First-principles data

1. As2S3 (arsenious sulfide), two-dimensional crystal: r²SCAN electron affinity 3.35 eV